{"formula": "gas-phase reaction InCl2(OMe) → InCl2 + OMe", "xc": "r²SCAN-D4//PBE0-D3(BJ)", "remark": "not checked against measurements", "ΔH_diss(298 K) of the bond [kJ mol⁻¹]": 255.7}
{"formula": "the gas-phase reaction SiH3(StBu) → SiH3 + StBu", "xc": "ωB97M(2)//PBE0-D3(BJ)", "remark": "not checked against measurements", "ΔH_diss(298 K) of the bond [kJ mol⁻¹]": 355.8}
{"formula": "gas-phase reaction NbCl4(SMe) → NbCl4 + SMe", "xc": "ωB97M(2)//PBE0-D3(BJ)", "remark": "not checked against measurements", "ΔH_diss(298 K) of the bond [kJ mol⁻¹]": 208.4}
{"formula": "gas-phase reaction Co(hfac)2 → Co(hfac) + hfac", "case": "hfac: hexafluoroacetylacetonato", "xc": "ωB97M-V//PBE0-D3(BJ)", "remark": "not checked against measurements", "ΔH_diss(298 K) of the bond [kJ mol⁻¹]": 450.2, "ΔG (298 K, 1 bar) [kJ mol⁻¹]": 385, "ΔG (500 K, 1 bar) [kJ mol⁻¹]": 338, "ΔG (700 K, 1 bar) [kJ mol⁻¹]": 292}